First-principles data

MgO (Fm-3m), +1% uniaxial strain along [111] by HSE06 -> calculated smallest direct gap 6.457 eV, energy relative to the unstrained cell 1.157 meV/atom, uniaxial stress, positive in tension 3.602 GPa [experiment: unstrained MgO (Fm-3m): band gap = 8.0 eV (probably optical gap)]
GaAl2BSb4 (Amm2) by AK13 (remark: doubtful: the gap is so narrow that the bands may be inverted) -> hole mass (harmonic mean over directions) 0.137 m_e